With r²SCAN+U, we obtain for schafarzikite-type MnSb2O4 a mean phonon frequency ⟨ω⟩ for Mn atoms of 196 1/cm, a mean phonon frequency ⟨ω⟩ for Sb atoms of 159 1/cm and a mean phonon frequency ⟨ω⟩ for O atoms of 400 1/cm. With DFT (r2SCAN), we obtain for the yttrium zirconium oxide Y4Zr3O12 [P-1] a mean phonon frequency ⟨ω⟩ for Y atoms of 195 1/cm, a mean phonon frequency ⟨ω⟩ for Zr atoms of 225 1/cm and a mean phonon frequency ⟨ω⟩ for O atoms of 422 1/cm. Calculations on tantalum hemicarbide [Pbcn] with DFT (r2SCAN) yield a mean phonon frequency ⟨ω⟩ for Ta atoms of 155 1/cm and a mean phonon frequency ⟨ω⟩ for C atoms of 641 1/cm. With r²SCAN+rVV10, we obtain for the magnesium indium selenide Mg3In2Se6 [R3] a mean phonon frequency ⟨ω⟩ for Mg atoms of 251 1/cm, a mean phonon frequency ⟨ω⟩ for In atoms of 123 1/cm and a mean phonon frequency ⟨ω⟩ for Se atoms of 137 1/cm. Calculations on the barium rhodium oxide Ba4RhO6 [R-3c] with DFT (r2SCAN) yield a mean phonon frequency ⟨ω⟩ for Ba atoms of 103 1/cm, a mean phonon frequency ⟨ω⟩ for Rh atoms of 232 1/cm and a mean phonon frequency ⟨ω⟩ for O atoms of 329 1/cm. With r²SCAN+U, we obtain for Rb2Na4Co2O5 [P42/mnm] a mean phonon frequency ⟨ω⟩ for Rb atoms of 79 1/cm, a mean phonon frequency ⟨ω⟩ for Na atoms of 192 1/cm, a mean phonon frequency ⟨ω⟩ for Co atoms of 205 1/cm and a mean phonon frequency ⟨ω⟩ for O atoms of 331 1/cm. Calculations on the scandium silicide Sc5Si3 [P6_3/mcm] with DFT (r2SCAN) yield a mean phonon frequency ⟨ω⟩ for Sc atoms of 198 1/cm and a mean phonon frequency ⟨ω⟩ for Si atoms of 258 1/cm. With DFT (r2SCAN), we obtain for barium aluminosilicate [P2_1/c] a mean phonon frequency ⟨ω⟩ for Ba atoms of 93 1/cm, a mean phonon frequency ⟨ω⟩ for Al atoms of 491 1/cm, a mean phonon frequency ⟨ω⟩ for Si atoms of 600 1/cm and a mean phonon frequency ⟨ω⟩ for O atoms of 509 1/cm.